First-principles data

InTcI6 [C2/m]
functional: r²SCAN+rVV10
heat of formation: -0.36 eV atom⁻¹

HfZr2IrCu2Al3 [Amm2]
functional: r²SCAN
heat of formation: -0.66 eV atom⁻¹

CsNaPdSb2 [Cmcm]
functional: r²SCAN+rVV10
heat of formation: -0.56 eV atom⁻¹

C9H10N2 [P21]
functional: r²SCAN+rVV10
heat of formation: -0.03 eV atom⁻¹

C3H7NS [P212121]
functional: r²SCAN+rVV10
heat of formation: -0.12 eV atom⁻¹

BaPdPtGa [R3m]
functional: r²SCAN
heat of formation: -0.80 eV atom⁻¹

Mo2GeC [P63/mmc]
functional: r²SCAN
heat of formation: -0.06 eV atom⁻¹

BaLaPd2P2 [P-3m1]
functional: r²SCAN
heat of formation: -1.29 eV atom⁻¹

Rb2ThI5Cl [I4mm]
functional: r²SCAN+rVV10
heat of formation: -1.70 eV atom⁻¹

Cs2KNaSn4 [Cmcm]
functional: r²SCAN
heat of formation: -0.36 eV atom⁻¹

NaNpGeO5 [C2/c]
functional: r²SCAN+U
heat of formation: -2.52 eV atom⁻¹

Ba2Ga4AlGe3 [P-4m2]
functional: r²SCAN
heat of formation: -0.39 eV atom⁻¹

C8H20Br4N2Pb [P21/c]
functional: r²SCAN+rVV10
heat of formation: -0.29 eV atom⁻¹

Na3Tb2ScTe6 [C2/m]
functional: r²SCAN+rVV10
heat of formation: -1.51 eV atom⁻¹

Y2Pd5Cu5 [Pmmm]
functional: r²SCAN
heat of formation: -0.50 eV atom⁻¹

CoIrPt2 [R3m]
functional: r²SCAN
heat of formation: 0.00 eV atom⁻¹

Ba3Rh4Sb4 [Immm]
functional: r²SCAN+rVV10
heat of formation: -0.79 eV atom⁻¹

TbPtSn [P-62m]
functional: r²SCAN
heat of formation: -1.20 eV atom⁻¹

C30H34 [P-1]
functional: r²SCAN+rVV10
heat of formation: -0.03 eV atom⁻¹

Sr3AlSi3 [C2/m]
functional: r²SCAN
heat of formation: -0.47 eV atom⁻¹

MgCd3Te4 [P-43m]
functional: r²SCAN+rVV10
heat of formation: -0.64 eV atom⁻¹

PbTe3 [I4/mmm]
functional: r²SCAN+rVV10
heat of formation: -0.14 eV atom⁻¹

Ba7In4 [P-6m2]
functional: r²SCAN
heat of formation: -0.42 eV atom⁻¹

Ta13Mo3 [Amm2]
functional: r²SCAN
heat of formation: -0.06 eV atom⁻¹

LiMnH4P4O14 [P-1]
functional: r²SCAN+U+rVV10
heat of formation: -2.07 eV atom⁻¹

C12H18BrNO3 [P21]
functional: r²SCAN+rVV10
heat of formation: -0.27 eV atom⁻¹

Ta12W [R-3m]
functional: r²SCAN
heat of formation: 0.07 eV atom⁻¹

Y2SnF8 [C2/m]
functional: r²SCAN
heat of formation: -3.86 eV atom⁻¹

MgCu3P2 [C2/m]
functional: r²SCAN
heat of formation: -0.24 eV atom⁻¹

Cu6RhF12 [R-3]
functional: r²SCAN+U
heat of formation: -1.64 eV atom⁻¹

Y2Ir5SnSi2 [P4/mbm]
functional: r²SCAN
heat of formation: -0.89 eV atom⁻¹

MgTa3Fe8 [P3m1]
functional: r²SCAN
heat of formation: -0.02 eV atom⁻¹